DFT results

Formula & Space group & Case & Functional & Result \\
\hline
In₄AsPBi₂ & I4̄ & +1.5% equibiaxial strain in (001) & N12 & lowest optical phonon at the zone centre (negative if imaginary) 35.41 cm⁻¹ \\
Ga₂Na₅ & R3̄m & - & SevenNet-0 (machine-learned potential) & elastic constant C44 3.45 GPa; Poisson's ratio (Hill average) 0.349 \\
Ga₃In₂AgS₄Se₄ & P2 & - & DFT (PBEsol) & shear modulus (Hill average) 17.43 GPa; Young's modulus (Hill average) 45.17 GPa; highest zone-centre vibration of the computed cell 330.3 cm⁻¹; energy of mixing from AgIn5S4Se4 and AgGa5S4Se4 in the P-42m structure 8.090 meV/atom; Poisson's ratio (Hill average) 0.296; longitudinal speed of sound in a polycrystal 3.508 km/s \\
L12 Pt3Ag & Pm-3m & - & rev-vdW-DF2 & density of states within about 0.2 eV of the Fermi level 0.915 states/eV per atom \\